Computed values

According to r²SCAN, Dy2HfRu3 (No. 123) has a room-temperature resistivity of 6.0 μΩ-cm.
According to r²SCAN, YRh2Si2 (No. 139) has a room-temperature resistivity of 18.8 μΩ-cm.
At the r²SCAN level, LuHf3Be4Ge4 (No. 42) shows a room-temperature resistivity of 16.5 μΩ-cm.
According to r²SCAN, Hf2B2C (No. 166) has a room-temperature resistivity of 7.4 μΩ-cm.
At the PBEsol level, MgTiB4 (No. 191) shows a room-temperature resistivity of 7.6 μΩ-cm.
According to r²SCAN, Sc6RuN4 (No. 139) has a room-temperature resistivity of 24.0 μΩ-cm.
At the r²SCAN level, CaBeSi (No. 194) shows a room-temperature resistivity of 67.6 μΩ-cm.
At the r²SCAN level, SmPd4Au4 (No. 139) shows a room-temperature resistivity of 7.0 μΩ-cm.
According to r²SCAN, VSi2 (No. 68) has a room-temperature resistivity of 66.3 μΩ-cm. Measurements on VSi2 (P6222) find a resistivity of 66.5 μΩ cm (bulk cast sputtering target).
At the PBEsol level, Zr2NbBeB5 (P3m1) shows a room-temperature resistivity of 8.5 μΩ-cm.
At the r²SCAN level, HfAl2Ge (No. 139) shows a room-temperature resistivity of 20.5 μΩ-cm.
At the r²SCAN level, monoclinic V6C5 (C2/m) shows a room-temperature resistivity of 30.5 μΩ-cm.